Compound  Symmetry  System  Method  Remark  Result
ligand-exchange equilibrium [VO₂(OH)₂]⁻ + H₃PO₄ ⇌ [VO₂(H₂PO₄)(OH)]⁻ + H₂O in water  -  ligand, in any protonation state: phosphate  ωB97M-V/C-PCM//B3LYP-D4 with no outer waters  not checked against measurements, and ωB97M-V/SMD's mean absolute error on binding constants is 8.1 log units  log K_eq at 25 °C 5.7
dissociative electron ionisation of an isolated SiH₂(NSi₂H₆) molecule into SiH(NSi₂H₆)⁺, atomic hydrogen and 2 outgoing electrons  -  -  PBE0-D3(BJ)//ωB97X-D3(BJ)  not checked against measurements  reaction threshold energy from thermochemistry at 0 K 10.38 eV
aqueous cleavage of the Si-H bond of Si(OSiH3)3-H (a cluster model of silicon's native oxide) by HF2⁻ with NH4⁺  -  3 further explicit waters, etchant at 1 mol/L, its parts already together, associative path  LC-ωPBE-D3(BJ)/SMD//B3LYP-D4  this method missed its lab check  ΔG of the reactant complex vs. separated reactants (25 °C) 35.2 kJ mol⁻¹; Gibbs free energy change at 25 °C from the separated reactants to transition state 1 (Si-F bond-forming step) 56.1 kJ mol⁻¹; relative Gibbs energy of the intermediate adduct (25 °C, separated reactants taken as zero) 40.0 kJ mol⁻¹; Gibbs energy of the second transition state relative to the separated reactants (Si-F forms, Si-H breaks and H transfer, 25 °C) 81.2 kJ/mol; ΔG of the product complex vs. separated reactants (25 °C) -72.5 kJ mol⁻¹
fluorite-type LaH₂  Fm3̄m, No. 225  r2SCAN structure  PBEsol + Boltzmann transport with a constant mean free path  the same calculation in r2SCAN missed its lab check  Hall carrier concentration n_H at 295 K (from the magnitude of the mean R_H) 36.5 ×10²² cm⁻³; Hall mobility per nm of mean free path at 295 K 0.0990 cm²/(V s)
Ru(0001) (clean surface)  -  pyridine adsorbed, 1.01 nm² cell  r2SCAN+rVV10  -  change in the cell's dipole moment on adsorption (positive if its positive end points outward) 0.47 e Å; work-function shift on adsorption -0.87 eV; zero-point vibrational energy correction to E_ads -0.07 eV
the third intermediate in the aqueous cleavage of the Si-Si bond of Si(OH)3-SiH3 (a cluster model of silicon) by water (helped by ethylenediamine)  -  3 further explicit waters, etchant at 1 mol/L, associative path; at this point: with the bond broken and a new group on the center  ωB97M-V/SMD//B3LYP-D4  -  intrinsic atomic orbital (IAO) charge on the Si center 1.88 e; leaving Si atom charge (IAO) -0.28 e
4H-SiC  -  Ti(Si)–V(C) pair, 4H polytype, charge -1, spin 1/2, on the hexagonal site of C and the quasi-cubic site of Si, about Cs symmetry  r2SCAN on HSE06 geometries  -  total spin population on the C atoms 0.27 electrons; total spin population on the Si atoms 0.43 electrons; total spin population on the Ti atoms 0.30 electrons
amorphous SiO₂ network  -  one Ar atom, at one cell's lowest site, centred 3.28 Å from the nearest atom of the undisturbed glass, closest contact Ar to O 3.30 Å  rev-vdW-DF2 on r2SCAN+rVV10 geometries  not checked against measurements; a learned potential made the glass  binding energy of the dissolved species in the host (free gas as zero, negative if bound) -0.25 eV
Si  -  B(Si)–Siᵢ pair, in its lowest form at each charge  r2SCAN  -  (-/+) level relative to the valence band maximum 0.63 eV; ∂(ε(+1/-1) − E_VBM)/∂P 13 meV/GPa; pressure derivative of the (+1/-1) level depth below the conduction-band minimum -31 meV/GPa
Mg at the coincidence interface of Cu(111) with Ta-terminated trigonal Ta2N(0001)  -  one solute atom per 0.72 nm², matched at 13:9 surface cells, rotated by 13.9°, Ta2N strained by -1.2% and -1.2%  RPBE  not checked against measurements; an idealized interface, with no sites tried inside the Ta2N  energy change on moving the solute from a substitutional site in bulk Cu to the most stable segregation site -0.18 eV
beta-Si₃N₄  -  C(Si)–O(N) pair, charge 0, Cs symmetry, atom: the defect's O, with 2 Si as neighbours  r2SCAN  -  highest single-atom vibrational wavenumber with all other atoms frozen 889 cm-1; middle principal Einstein frequency of the atom with the rest of the lattice held fixed 528 cm-1; Einstein wavenumber along the softest principal axis (all other atoms fixed) 360 cm-1
three-step thermal ALD of IrSi (Ir(CH₂CHCH₂)₃/SiCl₄/H₂) on the Si termination of IrSi(011) (axis convention b < a < c)  -  doses: 10 Pa for 2 s then 100 Pa for 10 s then 100 Pa for 10 s, with 5 s purges  a mean-field microkinetic model on r2SCAN+rVV10//rev-vdW-DF2 (worse than guessing on published processes)  this model missed its lab check; growth from the precursor alone may be false; the model has no sink for the precursor's carbon, so any that stays limits growth; unlimited, CVD-like growth from an endless supply of gas, off the film's composition, with solid C favoured  net GPC (Ir, 300 °C) 3.9 atoms/nm²; net GPC (Si, 300 °C) 0.070 atoms/nm²; net GPC (Ir, 400 °C) 52 atoms/nm²; net GPC (Si, 400 °C) 0.73 atoms/nm²
amorphous In-Ga-Zn oxide (In:Ga:Zn = 10:1:1)  -  In atom (bonded to 5 O; 2.71 Å from the defect) at interstitial H (charge -1; as a hydroxyl; nearest metals In at 2.6 Å, In at 2.7 Å, In at 2.7 Å, In at 2.8 Å and In at 2.9 Å)  HSE06 on r2SCAN geometries  such values missed their lab check, which had only other elements; a learned potential made the glass; it may ionize in a larger cell; metals trap two of the electrons, and in HSE06 such forms are almost never as stable as charge +1  ¹¹⁵In C_Q -347 MHz
WSi₂  I4/mmm, No. 139  C11b structure, in shear on (011) along [100], other stresses relaxed  r2SCAN  this method missed its lab check; in r2SCAN an instability sets in before the peak  ideal shear strength (ISS) taken as the first peak in true stress 28.5 GPa; normalized ideal shear strength τ_max/G 0.130
copper incorporated at one Si lattice site 4.5 Å beneath the CoSi₂(111) surface (Si-terminated)  -  -  BEEF-vdW on rescaled rev-vdW-DF2 geometries  the same calculation in rev-vdW-DF2 missed its lab check on pure metals; the thin clean slab is slightly more stable with its upper planes slid  E_f(Cu_Si) with respect to solid Cu and Si 1.24 eV; segregation energy ΔE_seg referenced to a like site 6.1 Å beneath the surface (negative values favour this site) -0.01 eV
amorphous InGaZnO4 of low density (5.53 g/cm³)  -  24 In atoms, defect-free, quenched sample 6  HSE06 on r2SCAN geometries  such values missed their lab check, which had only other elements; a learned potential made the glass  all-site mean magnitude of C_Q (e²qQ/h) for ¹¹⁵In 208 MHz; mean absolute ¹¹⁵In quadrupolar coupling constant C_Q over the 3 sites coordinated by 4 O atoms 178 MHz; mean absolute ¹¹⁵In quadrupolar coupling constant C_Q over the 11 sites coordinated by 5 O atoms 221 MHz; mean absolute ¹¹⁵In quadrupolar coupling constant C_Q over the 10 sites coordinated by 6 O atoms 203 MHz
two-atom system of uncharged N and Bi in free space  -  lowest electronic state found, relative to the separate atoms  scalar-relativistic LDA  not checked against measurements  two-body interaction energy at 0.5 Å separation 945.8 eV; two-body interaction energy at 0.6 Å separation 532.6 eV; two-body interaction energy at 0.7 Å separation 312.3 eV
gaseous GeClBr  -  name: bromochlorogermylene  ωB97M-V//ωB97X-D3(BJ)  -  contribution of bromine 4p atomic orbitals to the molecular orbital that loses an electron on vertical ionization 40 %; contribution of germanium 4s atomic orbitals to the molecular orbital that loses an electron on vertical ionization 21 %; contribution of chlorine 3p atomic orbitals to the molecular orbital that loses an electron on vertical ionization 20 %; contribution of germanium 4p atomic orbitals to the molecular orbital that loses an electron on vertical ionization 17 %; root-mean-square (RMS) radius of the orbital from which the electron is removed in vertical ionization 2.1 Å
amorphous Al₂O₃ bearing 7.2 fluorine atoms per square nanometer  -  surface Al atom (bonded to 2 O and F, and to Cl of the adsorbate; 1.6 Å below the adsorbate-free surface's top heavy atom) beside reacted BCl3 (split into BCl2 (on O) and Cl (on Al)), coverage 0.90 per nm²  PBEsol ΔSCF on r2SCAN+rVV10 geometries  its lab check passed, but had no case like this; one small patch, and a learned potential made the glass; the surface is metastable, as it has a lower form; other products may be lower  Al 2p3/2 CLS relative to the substrate component 0.19 eV
CHF3 adsorbed on Rh(111)  -  -  rev-vdW-DF2  this method missed its lab check on binding energies  adsorption free energy in the harmonic approximation at 200 °C and 10 Pa 0.88 eV; adsorption free energy in the harmonic approximation at 300 °C and 10 Pa 1.08 eV; adsorption free energy in the harmonic approximation at 400 °C and 10 Pa 1.28 eV
monoclinic (P21/c) ZrO₂ with Ge on 6.25% of cation sites, the dopants filling adjacent cation planes in turn, normal to the polar phase's b axis  -  stress-free, Zr30Ge2O64 cell  LDA  not checked against measurements  ε_∞ (mean) 5.24
Si₄O₅N₂/Si(001)  -  Si dangling bond (backed by three Si, a model of the Pb1 centre) near the interface, 1.0 Å into the Si from interface 2, total charge 0, reaction: Si-H → bare Si + H on a nearby anion  HISS + transition-state theory with a kT/h prefactor  one path at one site in one model; the same calculation in HSE06 missed its lab check  log10 of the forward rate constant (s⁻¹) from the ZPE-corrected barrier at 125 °C -14.3; log10 of the forward rate constant (s⁻¹) from the ZPE-corrected barrier at 400 °C -2.9
bare rutile SnO2(110)  -  ligand transfer O* + SF4 → O-SF3* + F*, which hands F to a top Sn atom (originally bonded to 5 O), 1.29 nm² cell  RPBE//r2SCAN+rVV10  not checked against measurements; sensitive to the slab's thickness  E(product) − E(separated reactants) -0.91 eV
Si dangling bond (backed by two N and one O) with added Br near the interface of SiO2 on Si3N4  -  0.7 Å into the amorphous Si3N4 from interface 2  HISS  one site in one model; shallow levels aren't counted; a lower structure may be missing  thermodynamically stable charge state for all Fermi levels in the gap of amorphous Si₃N₄ 0.00 e